First-principles data

| compound | space group | method | result |
|---|---|---|---|
| NbMo2 | Cmmm, no. 65 | DFT (LDA) | density of states within about 0.2 eV of the Fermi level 0.537 states/eV per atom |
| ScIn2Al | P4/mmm, no. 123 | vdW-DF2 | lowest optical phonon at the zone centre (negative if imaginary) 67.79 cm⁻¹ |
| InAl3P2As2 | Cmm2 | evGW@r²SCAN | calculated smallest direct gap 2.056 eV |
| TaVPd2Al2 | P-4m2, no. 115 | DFT (LDA) | volume 17 Å³/atom |